Computed values

r2SCAN+rVV10 predicts that the band of the Si-O stretch of OH bonded to Hf and Si (one mode per cell) at the reacting site after the step O-HfI3* + H → O-HfI2* + HI (earlier: HfI4 binds at O-H and loses I as HI) on hydroxylated α-cristobalite SiO2(101) (single silanols, 4.9 OH/nm²) (1.6 nm² per periodic cell) (remark: such values missed their lab check in r2SCAN+rVV10; the product may have lower forms; less sure, as it couples to atoms that were held) has a harmonic frequency ω of 808 cm⁻¹ and a harmonic frequency with H replaced by D of 795 cm⁻¹.

DFT (PBEsol) gives the band of the Hf-O stretch of OH bonded to Ga and Hf (one mode per cell) at the reacting site after the step O-HfCl3* + H2O → O-HfCl2(OH)* + HCl (earlier: HfCl4 binds at O-H and loses Cl as HCl) on a-InGaZnO4 terminated by OH at an areal density of 6.9 nm⁻² (1.2 nm² per periodic cell) (remark: such values missed their lab check in r2SCAN+rVV10; one small patch, and a learned potential made the glass; other bonds also changed, which the equation doesn't show; the product may have lower forms) a harmonic frequency ω of 544 cm⁻¹.

rev-vdW-DF2 gives the band of the Ru-O stretch of O bonded to Mo and Ru (one mode per cell) at the reacting site after the step MoO2Cl2 → MoO2Cl* + Cl* on Ru(0001), with a quarter layer of O in hcp hollows (2×2) (1.0 nm² cell) (remark: such values missed their lab check in r2SCAN+rVV10; the product may have lower forms) a harmonic frequency ω of 350 cm⁻¹.

rev-vdW-DF2 gives the band of the antisymmetric Ga-N stretch of N bonded to three Ga and Mo (mixed with the Ga-N stretch of N bonded to three Ga and Mo; the 2nd highest in wavenumber of 3 such; one mode per cell) at the reacting site after the step MoO2Cl2 → MoO2Cl* + Cl* on adsorbate-free GaN(10-10) (1.0 nm² per periodic cell) (remark: the product may have lower forms) a harmonic frequency ω of 525 cm⁻¹.

r2SCAN+rVV10 predicts that the band of the bend of SiH bonded to three Si (8 modes per cell) beside the reacting site before the step BCl3(g) → BCl2* + Cl* (at two bonded surface atoms (bare Si and bare Si)) on Si(110) slab with H atoms on the remaining surface sites (1.3 nm² per periodic cell) has a harmonic vibrational frequency (intensity-weighted average) of 630 cm⁻¹ and a harmonic frequency with H replaced by D of 475 cm⁻¹.

r2SCAN+rVV10 predicts that the band of the rock of CH3 bonded to N (mixed with the antisymmetric N-C stretch of CH3 bonded to N; the 3rd highest in wavenumber of 4 such; 2 modes per cell) at the reacting site after the step SiMe3(NMe2) → SiMe3* + NMe2* on Mo(110)-(2×1)-O surface, 0.5 ML O in threefold hollows (1.1 nm² per periodic cell) (remark: such values missed their lab check in r2SCAN+rVV10; the product may have lower forms) has a harmonic vibrational frequency (intensity-weighted average) of 1097 cm⁻¹.

DFT (PBEsol) predicts that the band of the C-C stretch of CH bonded to two C and Ru (the lower in wavenumber of 2 such; one mode per cell) at the reacting site after the step N-H* + RuCp2 → N-Ru(C5H5)* + CpH on β-Si3N4(0001) with 6.0 NH2 and 6.0 NH per nm² (1.5 nm² cell) (remark: such values missed their lab check in r2SCAN+rVV10; the product may have lower forms) has a harmonic frequency ω of 1104 cm⁻¹.

r2SCAN+rVV10 predicts that the band of the bend of OH bonded to two Hf (the higher in wavenumber of 2 such; one mode per cell) at the reacting site before the step O-H* + AlEt3 → O-AlEt2* + C2H6 on hydroxylated m-HfO2(-111) with 2.3 terminal and 2.3 bridging OH groups per nm² (1.3 nm² per periodic cell) (remark: such values missed their lab check in r2SCAN+rVV10) has a harmonic frequency ω of 1088 cm⁻¹ and a harmonic frequency with H replaced by D of 789 cm⁻¹.